DFT results

Q: What does r2SCAN give for LiAuSb [F-43m]?
A: The partial DOS of Au 5d states at EF per eV and Au atom is 0.21, the partial DOS of Sb 5s states at EF per eV and Sb atom is 0.025 and the partial DOS of Sb 5p states at EF per eV and Sb atom is 0.84.

Task: estimate the r2SCAN+U result for Ca₂MnV₂O₈·2H₂O [P1̄].
Answer: conduction-band effective mass 5.20 m_e

Task: estimate the r2SCAN result for Sr2Mg3Au4Al [P-4m2].
Answer: interband part of Im ε(ω) at a photon energy of 3 eV 4.5 and interband part of Im ε(ω) at a photon energy of 5 eV 4.3

Task: estimate the r2SCAN result for PbBiO₂I [Cmcm].
Answer: principal EFG component Vzz at the Pb site -4.73 ×10²¹ V/m², asymmetry parameter of the electric field gradient at Pb 0.60, principal EFG component Vzz at the Bi site -28.4 ×10²¹ V/m², asymmetry parameter of the electric field gradient at Bi 0.26, modulus of the bismuth nuclear quadrupole coupling e²Qq/h 290 MHz and highest zero-field quadrupole resonance frequency of the Bi nuclei 48.1 MHz

Task: estimate the r2SCAN+rVV10 result for BaRh₂Bi₂ intermetallic [Fddd].
Answer: calculated band gap including spin-orbit coupling 0.00 eV

Task: estimate the r2SCAN result for Sc₂AgAl₂ intermetallic [P4/mbm].
Answer: interband part of Im ε(ω) at a photon energy of 3 eV 8.9 and interband part of Im ε(ω) at a photon energy of 5 eV 10

Task: estimate the r2SCAN result for Ag₈InAl₂ intermetallic [P1̄].
Answer: partial DOS of Ag 4d states at EF per eV and Ag atom 0.044, partial DOS of In 5s states at EF per eV and In atom 0.069, partial DOS of In 5p states at EF per eV and In atom 0.44 and partial DOS of Al 3p states at EF per eV and Al atom 0.49

Task: estimate the r2SCAN result for CrNi₆Rh₂ intermetallic [C2/m].
Answer: minimum Ni–Ni interatomic distance 2.45 angstrom and nearest-neighbour Cr–Rh distance 2.52 angstrom

Task: estimate the r2SCAN result for GdNi₂P₂ (gadolinium nickel phosphide) [I4/mmm].
Answer: absorption cross section per unit volume of a small sphere in water from 400 to 700 nm 17 μm²/μm³ and absorption cross section per unit volume of a small sphere in water from 700 to 1350 nm 6.1 μm²/μm³

Task: estimate the r2SCAN result for CuZn₄Ga intermetallic [I4/mcm].
Answer: interband part of Im ε(ω) at a photon energy of 3 eV 12 and interband part of Im ε(ω) at a photon energy of 5 eV 3.8

Q: What does r2SCAN give for EuAuAl intermetallic [Pnma]?
A: The formation energy from the elements is -0.73 eV per atom.

Q: What does r2SCAN give for Sc₃RhAg intermetallic [Cmcm]?
A: The Rh local moment is 0.05 Bohr magnetons.